Calculated properties

Q: What does DFT-LDA give for NbMo2Pt2Si6 (space group Cm) (remark: doubtful: it includes the strain energy of another functional's geometry)?
A: The energy of formation is -0.41 eV/atom.